Calculations on a vacancy of Ga in zinc-blende GaAs (space group F-43m) (charge -2, spin 1/2, about C3v symmetry) with PBEsol on HSE06 geometries (remark: sensitive to the k-mesh) yield a net spin on all the As atoms of 0.83 electrons and a net spin on all the Ga atoms of 0.17 electrons.